Computed values

We ran r2SCAN on an O vacancy–Y complex (2 Y in place of 2 neighbouring Hf) near the interface between monoclinic HfO<sub>2</sub>(001) and amorphous SiO<sub>2</sub> (defect depth 0.2 Å from interface 1, host m-HfO<sub>2</sub>) (remark: one site in one model; a metastable level in HSE06; the defect moves or rebonds away from this site; involves a charge at which the stack's own anions bond to each other; the same calculation in HSE06 missed its lab check) and found that its (+2/+1) charge transition level above the VBM of monoclinic HfO<sub>2</sub> is 0.74 eV.